r2SCAN ΔSCF on r2SCAN+rVV10 geometries predicts that a surface Ga atom (bonded to H and 3 O; 1.9 Å below the adsorbate-free surface's top heavy atom) beside reacted trisilylamine (split into H8NSi3 (on O and Zn) and H (on Ga)) on bare amorphous InGaZnO4 (coverage 0.86 per nm²) (remark: its lab check passed, but had no case like this; one small patch, and a learned potential made the glass; its calibration, in a metal, may not carry over; other products may be lower) has a Ga 2p3/2 core-electron binding energy (CEBE) from the adsorbate-free substrate's vacuum level on a scale anchored to one measured line of 1122.99 eV.

r2SCAN ΔSCF on r2SCAN+rVV10 geometries gives a surface Ga atom (bonded to 4 O, and to S of the adsorbate; 1.9 Å below the adsorbate-free surface's top heavy atom) beside the adsorbed product of the step OH* + EtSH → SEt* + H2O on OH-covered β-Ga$_{2}$O$_{3}$(010) (terminal hydroxyl density 5.8 nm⁻², bridging hydroxyl density 5.8 nm⁻²) (at a coverage of 0.73/nm²) (remark: its lab check passed, but had no case like this; its calibration, in a metal, may not carry over; the product may have lower forms) a Ga 2p3/2 core-electron binding energy (CEBE) from the adsorbate-free substrate's vacuum level on a scale anchored to one measured line of 1122.51 eV.